| crystal | system | functional | remark | result |
|---|---|---|---|---|
| bare W(110) slab | surface W atom (bonded to 10 W, and to Mo of the adsorbate; level with the adsorbate-free surface's top heavy atom) beside the adsorbed product of the step MoO2Cl2 → MoO2Cl* + Cl*, adsorbed at an areal density of 0.88/nm² | r²SCAN ΔSCF on r²SCAN+rVV10 geometries | its lab check passed, but had no case like this; the product may have lower forms | binding energy Eb of the tungsten 4f7/2 level with respect to the Fermi energy after calibration to one experimental line 30.89 eV; W 4f7/2 chemical shift referenced to the substrate's own W 4f7/2 line -0.50 eV; initial-state contribution to the W 4f7/2 core-level shift relative to the substrate peak -0.47 eV; screening component of the substrate-referenced tungsten 4f7/2 binding-energy shift -0.03 eV |
| sandwich of non-crystalline HfO2 between tungsten (110) slabs enriched in oxygen by 6.2 atoms per nm² | W atom (bonded to 1 O at 2.10 Å, 8 W at 2.52 to 3.20 Å and 1 Hf at 2.92 Å; 0.3 Å into the electrode from the electrode's outer plane) in a stack | PBEsol ΔSCF on r²SCAN geometries | atoms' shifts narrowly missed their lab check; one small model of the interface; the stack has a lower, rebuilt form | binding energy of the tungsten 4f7/2 core level from the Fermi energy, calibrated using one experimental line 30.83 eV; W 4f chemical shift from the mean binding energy in the electrode interior -0.29 eV; initial-state ΔBE(W 4f) vs. mean line in the electrode interior -0.26 eV; W 4f ΔBE (screening contribution, vs. electrode-interior average) -0.03 eV |
| sandwich of non-crystalline Al2O3 between tungsten (110) slabs enriched in oxygen by 6.2 atoms per nm² | W atom (bonded to 2 O at 2.03 to 2.17 Å and 8 W at 2.62 to 3.20 Å; 4.6 Å from the defect's centre; in the electrode's outer plane) at Cl on O's site (1.8 Å into the amorphous Al2O3 from the electrode's outer plane) in a stack | r²SCAN ΔSCF | atoms' shifts narrowly missed their lab check; one small model of the interface; the stack has a lower, rebuilt form; includes a wider rearrangement of the stack; atoms move off their sites | binding energy of the tungsten 4f7/2 core level from the Fermi energy, calibrated using one experimental line 31.14 eV; W 4f core-level shift (CLS) referenced to the mean binding energy within the electrode in the absence of the defect 0.02 eV |
| orthorhombic Hf0.5Zr0.5O2 between W(001) electrodes with 6.0 more O per nm² | W atom (bonded to 1 O at 2.16 Å and 10 W at 2.73 to 3.28 Å; bonded to the added O; 3.1 Å into the electrode from the electrode's outer plane that the polarization points towards) at interstitial O (3.0 Å into the electrode from the electrode's outer plane that the polarization points towards) in a stack | r²SCAN ΔSCF | atoms' shifts narrowly missed their lab check; one small model of the interface; the stack has a lower, rebuilt form | binding energy of the tungsten 4f7/2 core level from the Fermi energy, calibrated using one experimental line 31.36 eV; W 4f core-level shift (CLS) referenced to the mean binding energy within the electrode in the absence of the defect 0.38 eV |